Calculated properties

Within r²SCAN+SOC, neutral V(Nb) in Nb2PtPd9 (#123) (24-atom cell) (remark: doubtful) is found to have a density of states within about 0.4 eV of the Fermi energy of 0.752 states/eV per atom.

Within r2SCAN, Ga substituting for Pt in NbPt2 (Immm) (1 in 18) is found to have a density of states within about 0.4 eV of the Fermi energy of 0.504 states/eV per atom.